Computed values

We ran r2SCAN on ZrIr in Cmcm, orthorhombic and found that its absolute value of eQV_zz/h at the iridium nucleus is 197 MHz and its highest Ir NQR frequency is 105 MHz.
We ran r2SCAN on UPt5 in F-43m and found that its average Bader charge of U is 1.94 e and its average Bader charge of Pt is -0.39 e.
We ran r2SCAN on BaLaTi2O6 in P4/mmm, tetragonal and found that its Weiss temperature is 46 K.
When GdTlPo2 in R-3m, rhombohedral is calculated with r2SCAN + spin-orbit coupling, the μ_orb of Gd (spins ∥ [0.50 1 0.44]) is 0.037 μ_B, the μ_orb of Po (spins ∥ [0.50 1 0.44]) is 0.003 μ_B, the m_orb(Gd) for M ∥ a is 0.037 μ_B and the m_orb(Po) for M ∥ a is 0.001 μ_B.
When a F_{O} center in monoclinic WO3 in P21/c, monoclinic (4e (0.02, 0.24, 0.74), under optimal growth conditions for forming this defect) is calculated with r2SCAN with HSE06 band edges (remark: further charges may be stable), the E_form at the VBM (q = 0) is -0.06 eV.
We ran r2SCAN with HSE06 band edges on a Nb_{Si} center in sinoite (Si2ON2) and found that its zero-phonon line energy E_ZPL for capture of a hole by the defect with charge 0 is 3.31 eV.
When orthorhombic Ag2SO4 in Fddd is calculated with r2SCAN, the √⟨u_a²⟩ of Ag at 298 K is 0.157 angstrom, the RMS atomic displacement (Ag, b axis, 298 K) is 0.168 angstrom, the rms displacement of Ag along c at 298 K is 0.135 angstrom, the √⟨u_a²⟩ of S at 298 K is 0.122 angstrom, the RMS atomic displacement (S, b axis, 298 K) is 0.130 angstrom and the rms displacement of S along c at 298 K is 0.111 angstrom.
We ran r2SCAN+rVV10 on CuAuIn2Se4 in I-42m and found that its EFG tensor eigenvalue Vzz for Au is 1.29 ×10²¹ V/m² and its Au-site field-gradient asymmetry parameter is 0.00.
We ran r2SCAN+rVV10 on CuCdCl4·4H2O in P-1, triclinic and found that its rms atomic displacement of copper per Cartesian direction at 0 K is 0.052 angstrom, its rms atomic displacement of cadmium per Cartesian direction at 0 K is 0.046 angstrom, its rms atomic displacement of oxygen per Cartesian direction at 0 K is 0.075 angstrom, its rms atomic displacement of hydrogen per Cartesian direction at 0 K is 0.152 angstrom and its rms atomic displacement of chlorine per Cartesian direction at 0 K is 0.062 angstrom.
We ran r2SCAN+U+rVV10 shifted to the HSE06 gap on FeI2 in C2/m and found that its refractive index n (λ → ∞) is 2.24, its electronic contribution to the dielectric constant is 5.02, its real part of the complex refractive index at 589 nm is 2.35, its long-wavelength birefringence is 0.138, its birefringence Δn at 589 nm is 0.183 and its Abbe value is 14.
We ran r2SCAN on Tb6Dy3Tm2Th in C2/m, monoclinic and found that its ΔHf is 0.04 eV per atom.
When 4H SiC(0001)A on R-3 MgPSe3(0001) is calculated with r2SCAN+rVV10, the W_sep is 1.85 J/m2, the minimum interfacial distance is 1.85 angstrom and the interfacial dipole shift is -0.63 eV.